Simulation summary

- ScInN2 (R-3m), +2% biaxial strain in the (0001) plane: DFT-PBE static permittivity 62.6
- B4As3Sb (#8), -3% (001) biaxial strain, out-of-plane dimension fixed: DFT-PBEsol (remark: doubtful) static permittivity 10.5
- RbThCuS3 (#63): DFT-PBEsol static permittivity 11.5
- ordered MgSe0.75Te0.25 (#156), uniaxial ε_[1-100] = +1.6%, ε⊥ = 0: DFT-PBEsol static permittivity 7.8
- ordered In0.5Al0.5N (#160), at 3 GPa: DFT-PBEsol (remark: doubtful) static permittivity 10.9
- BaMgC2O6 (#166): DFT-PBE static permittivity 10.1
- ordered Mg0.5Zn0.5O (#51), +2% (100) biaxial strain, out-of-plane dimension fixed: PBE+D3(BJ) static permittivity 11.7
- GaAl2As3 (#156), uniaxial ε_[1-100] = +1.6%, ε⊥ = 0: DFT-PBEsol (remark: doubtful) static permittivity 13.3
- AlP (F-43m), on the lattice of AlAs: PBE+D3 static permittivity 11.1; vs measured: unstrained AlP (zincblende, F-43m): static permittivity 9.9
- α-silicon nitride, (0001) in-plane biaxial strain of -1.2%: DFT-PBEsol static permittivity 8.2; vs measured: unstrained Si3N4 (α, P31c): static permittivity 7.68 (CVD, at 35 GHz, density 3.15 g/cm3)
- zinc silicon nitride (ZnSiN2) (#160), (0001) in-plane biaxial strain of -3%: DFT-PBE (remark: doubtful) static permittivity 10.5
- w-BN (P63mc), -1.5% uniaxial strain along [11-20]: DFT-PBEsol static permittivity 6.8; vs measured: unstrained BN (hexagonal, P63/mmc): static permittivity 4 (ceramic, at 1 MHz, hot-pressed)
- SnSiO4 (Cmmm), +0.8% uniaxial strain along [100]: DFT-PBEsol static permittivity 12.7
- β-Zr2N2S, ε_[1-100] = +3%, uniaxial: DFT (r2SCAN) static permittivity 21.9
- 4H-zinc sulfide (#186): DFT-PBE static permittivity 9.3; vs measured: ZnS (sphalerite, F-43m): static permittivity 8.37 (298 K, at 10 kHz)
- delafossite AuAlO2 (#166): DFT-PBE static permittivity 12.7